DFT results

* Ti2Ru3Al(110) in P4/mmm, 8.6 Å thick layer: DFT-PBEsol surface energy γ 2.73 J/m^2
* ScNi2Ge3(101) in I4/mmm, 7.7 Å thick layer: DFT (LDA) (remark: doubtful: it includes the strain energy of another functional's geometry) surface energy γ 1.72 J/m^2
* Ta4CN(010) in C2/m, 6.2 Å thick layer: r²SCAN+D3(BJ) surface energy γ 3.84 J/m^2
* SrN6(010) in Fddd, 5.7 Å thick layer: DFT-r2SCAN surface energy γ 0.36 J/m^2
* AlSiCN(11-20) in P3m1, 10.8 Å thick layer: DFT-PBEsol surface energy γ 2.59 J/m^2
* PtAgCu2(100) in I4/mmm, 6.0 Å thick layer: HSE03 (remark: doubtful: it includes the strain energy of another functional's geometry) surface energy γ 1.34 J/m^2
* Ti5TaRu6 in Immm, (001) surface, 6.5 Å film: HISS (remark: doubtful: it includes the strain energy of another functional's geometry) surface energy γ 3.18 J/m^2
* Mn3Fe3Co in R3m, (11-20) surface, 4.9 Å film: PET-OMat-S (machine-learned potential) (remark: not the ground state) surface energy γ 2.67 J/m^2
* Nb2Rh in I4/mcm, (101) surface, 10.0 Å film: DFT-r2SCAN surface energy γ 2.51 J/m^2
* FeCoPt2 in I4/mmm, (100) surface, 3.8 Å film: DFT-PBEsol surface energy γ 2.49 J/m^2
* LaYNiCu(110) in F-43m, 9.8 Å thick layer: DFT-PBEsol surface energy γ 0.87 J/m^2
* YBiO4(010) in C2/c, 16.6 Å thick layer: vdW-DF-C09 (remark: doubtful: it includes the strain energy of another functional's geometry) surface energy γ 1.70 J/m^2
* RbNaTeBr6(11-20) in P312, 14.7 Å thick layer: DFT-PBEsol surface energy γ 0.20 J/m^2
* Hf2Rh2In in P4/mbm, (100) surface, 3.8 Å film: DFT-HSE06 (remark: doubtful: it includes the strain energy of another functional's geometry) surface energy γ 1.88 J/m^2
* HfTa2Ge2(100) in P4/mbm, 13.9 Å thick layer: DFT-PBEsol surface energy γ 2.46 J/m^2
* HfNb2TiO8 in Imm2, (010) surface, 10.1 Å film: DFT-r2SCAN (remark: doubtful: a label or description may not fit the structure that was computed) surface energy γ 0.79 J/m^2
* LaPtAuAl2(100) in P4/nmm, 6.6 Å thick layer: DFT-HSE06 (remark: doubtful: it includes the strain energy of another functional's geometry) surface energy γ 1.29 J/m^2
* TlPS3(110) in Immm, 10.2 Å thick layer: DFT-r2SCAN surface energy γ 0.08 J/m^2
* Sc5Sb4Se(010) in Immm, 8.6 Å thick layer: PET-OMat-S (machine-learned potential) surface energy γ 0.47 J/m^2
* Mg3Si2(100) in P43212, 5.2 Å thick layer: DFT-PBEsol surface energy γ 0.80 J/m^2
* Pb3Sn2Se2Te3 in R3m, (11-20) surface, 8.8 Å film: DFT-PBEsol surface energy γ 0.33 J/m^2
* AlTiSiN in P63mc, (11-20) surface, 7.1 Å film: DFT-r2SCAN (remark: doubtful: the cells may differ in a second way, such as a distortion that only some of them made, so their differences needn't come from the stated change) surface energy γ 0.70 J/m^2
* Ni2Cu3Al3(10-10) in P-62m, 11.2 Å thick layer: HSEsol (remark: doubtful: it includes the strain energy of another functional's geometry) surface energy γ 2.23 J/m^2
* Ti2CSb(11-20) in R-3m, 6.4 Å thick layer: r²SCAN+rVV10 surface energy γ 1.92 J/m^2
* FeCo3Pd2(11-20) in P3m1, 7.8 Å thick layer: PET-OMat-S (machine-learned potential) surface energy γ 1.87 J/m^2
* La2Pd6B(0001) in R-3m, 20.5 Å thick layer: SevenNet-0 (machine-learned potential) (remark: doubtful) surface energy γ 0.72 J/m^2
* AuAg2In(100) in I-4m2, 6.3 Å thick layer: WC (remark: doubtful: it includes the strain energy of another functional's geometry) surface energy γ 1.12 J/m^2
* W5Ir4Ni(110) in P4/mmm, 7.7 Å thick layer: r²SCAN+rVV10 surface energy γ 3.94 J/m^2
* Hf2NiC(001) in Cmcm, 10.1 Å thick layer: DFT-HSE06 (remark: doubtful: it includes the strain energy of another functional's geometry) surface energy γ 2.61 J/m^2
* HfMoGe(100) in Pnma, 7.0 Å thick layer: DFT-r2SCAN surface energy γ 2.86 J/m^2
* Pb2CdS2Se(010) in P1, 8.4 Å thick layer: MACE-MPA-0 (machine-learned potential) (remark: doubtful) surface energy γ 0.19 J/m^2
* RbCrI3 in C2/m, (100) surface, 6.8 Å film: DFT-r2SCAN (remark: doubtful: the cell's symmetry or starting geometry may have kept it from a lower structure) surface energy γ 0.10 J/m^2